Formula & Symmetry & Functional & Remark & net spin moment [μB/atom] \\
\hline
MgO4Ti2 & Cc, #9 & r²SCAN+U & the magnetic order is undecided & 0.29 \\
Ba3Ir2O9 & R-3m & r2SCAN & - & 0.00 \\